1. a single Nb adatom at a B step (with a triangular microfacet) of Ti(0001): transition-state theory on r2SCAN+rVV10 with PBEsol's prefactor (remark: this method missed its lab check on barriers; the adatom is metastable, as it's lower once it enters or rearranges the surface) rate per path of descending the step by a hop (25 °C) 2.4e-13 s⁻¹, rate per path of descending the step by a hop (100 °C) 2.3e-08 s⁻¹, rate per path of descending the step by a hop (250 °C) 0.011 s⁻¹, rate per path of descending the step by a hop (400 °C) 16 s⁻¹
2. Al/Al(111), single adatom at a B-type step with alternating Al and Mn edge atoms: transition-state theory on r2SCAN+rVV10 with PBEsol's prefactor (remark: this method missed its lab check on barriers; the added element's arrangement is assumed) rate per path of descending the step by a hop (25 °C) 5.9e+06 s⁻¹, rate per path of descending the step by a hop (100 °C) 6.5e+07 s⁻¹, rate per path of descending the step by a hop (250 °C) 1e+09 s⁻¹, rate per path of descending the step by a hop (400 °C) 4.6e+09 s⁻¹
3. Co monomer at a close-packed step on Au(100): transition-state theory on RPBE with r2SCAN+rVV10's prefactor (remark: the same calculation in r2SCAN+rVV10 missed its lab check on barriers) rate per path of descending the step by a hop (25 °C) 0.00051 s⁻¹, rate per path of descending the step by a hop (100 °C) 0.81 s⁻¹, rate per path of descending the step by a hop (250 °C) 3700 s⁻¹, rate per path of descending the step by a hop (400 °C) 390000 s⁻¹
4. single hafnium adatom at an A-type step, with its square microfacet, on Rh(111): transition-state theory on PBEsol (remark: the same calculation in r2SCAN+rVV10 missed its lab check on barriers) rate per path of descending the step by a hop (25 °C) 2.3e-05 s⁻¹, rate per path of descending the step by a hop (100 °C) 0.057 s⁻¹, rate per path of descending the step by a hop (250 °C) 420 s⁻¹, rate per path of descending the step by a hop (400 °C) 58000 s⁻¹